Compound  System  Method  Remark  Binding energy relative to 2 separated H interstitials 3.8 Å deep in amorphous HfO2 (positive for binding), with the Fermi level at the a-HfO2 midgap [eV]
O vacancy with 2 added H atoms near the amorphous HfO2/amorphous SiO2 interface  within non-crystalline HfO2, 2.0 Å from interface no. 1  HSE  one site in one model; the defect moves or rebonds away from this site; a lower structure may be missing; not checked against measurements  -1.48